formula	space group	case	experiment	functional	remark	result
monoclinic ordered SrSb0.5As2.5	Cm	-	-	vdW-DF2	-	volume 30 Å^3/atom
orthorhombic Sn5PbS2Se2Te2	Amm2	-	-	GGA-PBEsol	doubtful: the gap is so narrow that the bands may be inverted	electron effective mass m* 0.16 m_e
monoclinic Sc3RbCu2O6	C2/m	-	-	WC	doubtful: it includes the strain energy of another functional's geometry	alloy formation enthalpy from the R-3m parent compounds ScCuO2 and ScRbO2 136.8 meV/atom
orthorhombic La2PtAuZn4	Amm2	-	-	HSE	-	heat of formation -0.7 eV per atom
YPdZn2Al	Imm2	-	-	HSEsol	-	volume 18 Å^3/atom
monoclinic Na2Li4AcScP4	C2/m	-	-	r²SCAN	-	heat of formation -1.0 eV per atom
cubic ScZrCo4	F-43m	-	-	GGA-PBEsol	without LO-TO splitting	ω_max(Γ) 324 cm^-1
orthorhombic nickel trialuminide	Pmmm	-	-	r²SCAN	doubtful: two programs disagree under PBEsol	c lattice constant 5.479 Å
monoclinic BaAg2SiTeS2Se	Cm	-	-	DD-RSH-CAM	-	calculated Eg 2.1 eV
tetragonal SrMg2H6	P4/mmm	at 12 GPa	-	optB86b-vdW	-	volume 10 Å^3/atom
trigonal Ta6CN5	P-31m	-	-	vdW-DF-cx	doubtful: it includes the strain energy of another functional's geometry	heat of formation -1.4 eV per atom
orthorhombic magnesium selenate	Pmn21	-	MgSeO4 (phase not stated): formation enthalpy = -968.51 kJ/mol (298 K)	r²SCAN+D3(BJ)	-	heat of formation -1.6 eV per atom
orthorhombic Y2GaSi2	Immm	-	-	HSE12s	without LO-TO splitting	ω_max(Γ) 391 cm^-1
kesterite copper zinc tin selenide	I-4	-	band gap = 1.0 eV (direct)	mBEEF	doubtful: the gap is so narrow that the bands may be crossed or inverted	calculated Eg 0.1 eV
cubic RbKS	F-43m	-	-	TASK	-	electron effective mass m* 0.44 m_e
Ga2Al2As3Sb	Cmm2	+2% uniaxial strain along [010]	-	r²SCAN	-	calculated Eg 0.7 eV
Nb4N5	I4/m	+1.6% biaxial strain in the (001) plane, other dimensions held	-	r²SCAN	-	DOS near EF (about ±0.2 eV) 0.233 states/eV per atom; strain energy 11.34 meV/atom; mean in-plane stress (negative in compression) 9.560 GPa
trigonal In6N5P	P31m	-	-	MVS	-	calculated Eg 0.5 eV
orthorhombic Na2H2I3Br	Fmm2	-	-	MS1	-	electron effective mass m* 0.32 m_e
tetragonal CoFeSb	P4/nmm	-	-	PET-OMat-S (machine-learned potential)	-	heat of formation 0.0 eV per atom
cubic ordered Hf0.25Zr0.75N	Pm-3m	-	-	PET-OMat-S (machine-learned potential)	-	Hill shear modulus 131.0 GPa; VRH Young's modulus 333.2 GPa; elastic constant C11 495.0 GPa; elastic constant C12 117.7 GPa; elastic constant C44 102.2 GPa; νH 0.272
tetragonal SrAuCuGe2	I-4m2	+2.25% equibiaxial strain in (001)	-	PET-OMat-S (machine-learned potential)	-	volume 21 Å^3/atom
rhombohedral La2CoGe	R3m	using the La2CoSi cell parameters	-	GGA-PBEsol	-	DOS near EF (about ±0.2 eV) 1.060 states/eV per atom; average Fermi velocity 2.301 10⁵ m/s
Be2Mg2Se3Te	R3m	-	-	r²SCAN	-	volume 23 Å^3/atom